When monoclinic indium monoselenide is calculated with optB88-vdW, the lowest optical phonon frequency at Γ (imaginary shown as negative) is 53.52 cm^-1.
We ran SevenNet-l3i5 (machine-learned potential) on tetragonal InAl2Sb3 (I-4m2) (lattice parameters set to GaAl2Sb3 values) and found that its lowest optical phonon frequency at Γ (imaginary shown as negative) is 37.14 cm^-1.